Simulation summary

gas-phase dissociative ionization e⁻ + AlH2(OSiMe3) → AlH2 + OSiMe3⁺ (rearranged) + 2 e⁻; B2GP-PLYP-D3(BJ)//ωB97X-D3(BJ) (remark: not checked against measurements); thermodynamic threshold (T = 0 K): 11.76 eV
gas-phase EI fragmentation pathway PH(OH) + e⁻ → P(OH) + H⁺ + 2e⁻; r²SCAN-D4//ωB97X-D3(BJ) (remark: not checked against measurements); thermodynamic threshold (T = 0 K): 16.67 eV
gas-phase dissociative ionization e⁻ + SiMe2I → SiMeI⁺ + CH3 + 2 e⁻; ωB97M-V//ωB97X-D3(BJ) (remark: not checked against measurements); thermodynamic threshold (T = 0 K): 10.62 eV
gas-phase dissociative ionization e⁻ + AlHPh → AlPh⁺ + H + 2 e⁻; ωB97M-V//ωB97X-D3(BJ) (remark: not checked against measurements); thermodynamic threshold (T = 0 K): 9.40 eV
gas-phase dissociative ionization e⁻ + SiH2Me2 → SiH2Me⁺ + CH3 + 2 e⁻; ωB97M-V//ωB97X-D3(BJ) (remark: not checked against measurements); thermodynamic threshold (T = 0 K): 11.10 eV
gas-phase dissociative electron attachment e⁻ + SiMe3(StBu) → SiMe3 + StBu⁻; PBE0-D3(BJ)//ωB97X-D3(BJ) (remark: not checked against measurements); thermodynamic threshold (T = 0 K): 1.80 eV
AsH$_3$⁺ + SiCl$_2$ + 2e⁻ fragmentation channel of gas-phase SiCl$_2$(AsH$_3$) under electron impact; PBE0-D3(BJ)//ωB97X-D3(BJ) (remark: not checked against measurements); thermodynamic threshold (T = 0 K): 10.03 eV
the gas-phase dissociative electron attachment e⁻ + GaCl2(NEtMe) → GaCl2 + NEtMe⁻; B2GP-PLYP-D3(BJ)//ωB97X-D3(BJ) (remark: not checked against measurements); thermodynamic threshold (T = 0 K): 2.66 eV
dissociative attachment of a free electron to SiOF(OH) (gas phase, products SiO(OH)⁻ and F); ωB97M-V//ωB97X-D3(BJ) (remark: not checked against measurements); thermodynamic threshold (T = 0 K): 3.69 eV
the gas-phase dissociative electron attachment e⁻ + TaOCl2 → TaOCl⁻ + Cl; PBE0-D3(BJ)//ωB97X-D3(BJ) (remark: not checked against measurements); thermodynamic threshold (T = 0 K): 3.49 eV
the gas-phase dissociative electron attachment e⁻ + RuCpMe → RuCp + CH3⁻; CCSD(T)//ωB97X-D3(BJ) (remark: not checked against measurements; some of this molecule's thresholds have a large triples correction); thermodynamic threshold (T = 0 K): 3.01 eV
the gas-phase dissociative ionization e⁻ + ZnMe(hfac) → ZnMe + hfac⁺ (rearranged) + 2 e⁻, hfac: hexafluoroacetylacetonato; PBE0-D3(BJ)//ωB97X-D3(BJ) (remark: not checked against measurements); thermodynamic threshold (T = 0 K): 14.41 eV
RhBr⁺ formation from gas-phase RhClBr (e⁻ + RhClBr → RhBr⁺ + Cl + 2e⁻); PBE0-D3(BJ)//ωB97X-D3(BJ) (remark: not checked against measurements); thermodynamic threshold (T = 0 K): 11.80 eV
the gas-phase dissociative electron attachment e⁻ + GeMe2(NMe2) → GeMe2⁻ + NMe2; ωB97M-V//ωB97X-D3(BJ) (remark: not checked against measurements); thermodynamic threshold (T = 0 K): 1.48 eV
dissociative ionization of gaseous W(O)H2 into WH2 + O⁺ + 2 e⁻ by electron impact; PBE0-D3(BJ)//ωB97X-D3(BJ) (remark: not checked against measurements); thermodynamic threshold (T = 0 K): 21.20 eV
the gas-phase dissociative electron attachment e⁻ + MnCl(CO) → Mn(CO) + Cl⁻; PBE0-D3(BJ)//ωB97X-D3(BJ) (remark: not checked against measurements; a ligand is only loosely held, with no true bond); thermodynamic threshold (T = 0 K): 0.96 eV